Calculated properties

[Meep, on r2SCAN with the gap of HSE06] pseudowollastonite-type strontium metagermanate: wire-grid extinction ratio at 193 nm = 4.3 dB, wire-grid transmittance at 193 nm = 74 %
[Meep, on r2SCAN+rVV10] Mn-Pd-Sn compound Mn₂Pd₅Sn in #55: wire-grid extinction ratio at 193 nm = 14.3 dB, wire-grid transmittance at 193 nm = 26 %
[Meep, on r2SCAN+rVV10] La₅Sb₄Te in #71: wire-grid extinction ratio at 193 nm = 17.8 dB, wire-grid transmittance at 193 nm = 28 %
[an index that was given by hand] CsGdS₄Si in #19, gap: HSE06, wavelength: 193, period: 100, width: 30, height: 150 (remark: with an index that was given by hand): wire-grid extinction ratio at 193 nm = 26.1 dB, wire-grid transmittance at 193 nm = 26 %, film's refractive index n at 193 nm = 2.58, film's extinction coefficient k at 193 nm = 0.75
[Meep, on PBEsol] Ba-Ni-Ga compound Ba₂NiGa in #160, gap: HSE06, wavelength: 193, period: 100, width: 30, height: 150: wire-grid extinction ratio at 193 nm = 8.5 dB, wire-grid transmittance at 193 nm = 21 %
[Meep, on r2SCAN] scandium copper silicide ScCu₆Si₂ in #123: wire-grid extinction ratio at 193 nm = 17.2 dB, wire-grid transmittance at 193 nm = 28 %
[Meep, on r2SCAN+rVV10 with the gap of HSE06] tin selenide Sn₅Se₄ in #14: wire-grid extinction ratio at 193 nm = 13.7 dB, wire-grid transmittance at 193 nm = 29 %
[Meep, on r2SCAN+rVV10] Zr3BiTe in P4/nmm, gap: HSE06, wavelength: 193, period: 100, width: 30, height: 150: wire-grid extinction ratio at 193 nm = 17.5 dB, wire-grid transmittance at 193 nm = 30 %
[Meep, on r2SCAN] LiPu4Ir3 in Im-3m: wire-grid extinction ratio at 193 nm = 17.4 dB, wire-grid transmittance at 193 nm = 30 %
[Meep, on r2SCAN] Mg6Rh5 in I4/mmm: wire-grid extinction ratio at 193 nm = 7.7 dB, wire-grid transmittance at 193 nm = 21 %
[Meep, on r2SCAN] Ca3Ga3Al in C2/m: wire-grid extinction ratio at 193 nm = 11.6 dB, wire-grid transmittance at 193 nm = 26 %
[Meep, on r2SCAN] Tb-Rh-Sn compound Tb₂Rh₃Sn₅ in #36: wire-grid extinction ratio at 193 nm = 18.9 dB, wire-grid transmittance at 193 nm = 31 %
[Meep, on r2SCAN] Y-Sn compound Y₅Sn₃ in #193: wire-grid extinction ratio at 193 nm = 16.4 dB, wire-grid transmittance at 193 nm = 31 %
[Meep, on r2SCAN] α-zirconium in #194: wire-grid extinction ratio at 193 nm = 8.5 dB, wire-grid transmittance at 193 nm = 27 %
[Meep, on r2SCAN with the gap of HSE06] copper indium aluminum sulfide CuInAl₄S₈ in #216: wire-grid extinction ratio at 193 nm = 34.5 dB, wire-grid transmittance at 193 nm = 15 %
[Meep, on r2SCAN] barium titanium oxide Ba₃Ti₃O₈ in #12: wire-grid extinction ratio at 193 nm = 19.2 dB, wire-grid transmittance at 193 nm = 36 %
[Meep, on r2SCAN+rVV10] Ru-In-Sn compound RuIn₂Sn₂ in #12: wire-grid extinction ratio at 193 nm = 12.8 dB, wire-grid transmittance at 193 nm = 30 %
[Meep, on r2SCAN] Fe₆Ge₂Si in #189: wire-grid extinction ratio at 193 nm = 22.9 dB, wire-grid transmittance at 193 nm = 30 %
[Meep, on r2SCAN+U with the gap of VASP's G0W0@r2SCAN] magnesium vanadium oxide MgVO₃ in #63, gap: G0W0, wavelength: 193, period: 100, width: 30, height: 150: wire-grid extinction ratio at 193 nm = 19.4 dB, wire-grid transmittance at 193 nm = 33 %
[Meep, on r2SCAN with the gap of HSE06] yttrium rhodium oxide Y₃RhO₆ in #148: wire-grid extinction ratio at 193 nm = 39.4 dB, wire-grid transmittance at 193 nm = 20 %
[Meep, on r2SCAN] tantalum cobalt boride Ta₂Co₆B in #225: wire-grid extinction ratio at 193 nm = 19.0 dB, wire-grid transmittance at 193 nm = 32 %
[Meep, on r2SCAN] Dy-Co-Sn compound DyCoSn in #62: wire-grid extinction ratio at 193 nm = 19.1 dB, wire-grid transmittance at 193 nm = 30 %
[Meep, on r2SCAN] Mn7Pd9 in I4/mmm: wire-grid extinction ratio at 193 nm = 11.3 dB, wire-grid transmittance at 193 nm = 25 %
[Meep, on r2SCAN with the gap of HSE06] shirokshinite (F₂KMg₂NaO₁₀Si₄): wire-grid extinction ratio at 193 nm = 0.1 dB, wire-grid transmittance at 193 nm = 97 %
[Meep, on r2SCAN+rVV10] copper hafnium nitride CuHf₄N₃ in #166: wire-grid extinction ratio at 193 nm = 30.3 dB, wire-grid transmittance at 193 nm = 27 %
[Meep, on r2SCAN+rVV10] AsSc₄Te₃ in #65: wire-grid extinction ratio at 193 nm = 25.7 dB, wire-grid transmittance at 193 nm = 28 %
[Meep, on r2SCAN+rVV10] chalcopyrite CdSb₂Sn: wire-grid extinction ratio at 193 nm = 9.8 dB, wire-grid transmittance at 193 nm = 27 %
[Meep, on r2SCAN+D4] elemental phosphorus in #194, gap: own, wavelength: 193, period: 100, width: 30, height: 150: wire-grid extinction ratio at 193 nm = 25.3 dB, wire-grid transmittance at 193 nm = 30 %
[Meep, on r2SCAN+rVV10 with the gap of HSE06] AcVO4 in I41/amd: wire-grid extinction ratio at 193 nm = 20.7 dB, wire-grid transmittance at 193 nm = 37 %
[Meep, on r2SCAN+rVV10] SbSe₃Te in #11: wire-grid extinction ratio at 193 nm = 10.8 dB, wire-grid transmittance at 193 nm = 23 %
[Meep, on r2SCAN+U with the gap of HSE06] Li-aegirine (FeLiO₆Si₂) in #15: wire-grid extinction ratio at 193 nm = 7.0 dB, wire-grid transmittance at 193 nm = 54 %
[Meep, on r2SCAN with the gap of HSE06] Mg₂Se₄Si in #62: wire-grid extinction ratio at 193 nm = 32.9 dB, wire-grid transmittance at 193 nm = 24 %